Calculated properties

GaAl7P8 (R3m) (+2% biaxial strain in the (11-20) plane, other dimensions held) was studied in DFT-PBEsol, where its average nearest-neighbor distance equals 2.392 Å, its shortest Al–neighbor distance in the first coordination shell equals 2.390 Å and its distance from Al to its farthest first-shell neighbor equals 2.409 Å.
Y2ScGaN4 (R3m) (on the lattice of Y2ScInN4) was studied in DFT-PBEsol, where its average nearest-neighbor distance equals 2.333 Å and its avg. NN distance at the Ga site (6 neighbors) equals 2.278 Å.
CsAg₂In₂As₃ (P-4m2, #115) ((001) plane strained biaxially by +1.5%, remaining dimensions unchanged) was studied in DFT-PBEsol, where its average nearest-neighbor distance equals 2.801 Å, its shortest In–neighbor distance in the first coordination shell equals 2.748 Å and its distance from In to its farthest first-shell neighbor equals 3.183 Å.
Within PBE+D3(BJ), ordered GaSe₀.₅S₀.₅ (P-6m2, #187) is found to have an average nearest-neighbor distance of 2.406 Å, a unit-cell parameter a of 3.681 Å and an avg. NN distance at the Ga site (4 neighbors) of 2.418 Å.
Ti5C2N3 (R-3m) (on the lattice of Hf5C2N3) was studied in DFT-PBE, where its average nearest-neighbor distance equals 2.270 Å and its avg. NN distance at the Ti site (6 neighbors) equals 2.292 Å.
Within DFT-PBEsol, PdAuPb₄Sb₄ (C222, #21) (fixed PdAuSn₄Sb₄ cell) is found to have an average nearest-neighbor distance of 2.809 Å and an avg. NN distance at the Pb site (4 neighbors) of 2.961 Å.
Within DFT-PBE, HfWN (Cm, #8) (+1.12% shear deformation between [100] and [001]) is found to have an average nearest-neighbor distance of 2.131 Å, a shortest W–neighbor distance in the first coordination shell of 2.095 Å and a distance from W to its farthest first-shell neighbor of 2.205 Å.
Within DFT-PBE, CuAlCr₄S₈ (F-43m, #216) ((001) plane strained biaxially by +1.5%, remaining dimensions unchanged) is found to have an average nearest-neighbor distance of 2.345 Å, a shortest S–neighbor distance in the first coordination shell of 2.320 Å and a distance from S to its farthest first-shell neighbor of 2.484 Å.